Na2CuRhCl6 in #146
functional: DFT (PBEsol)
formation energy: -1.1 eV/atom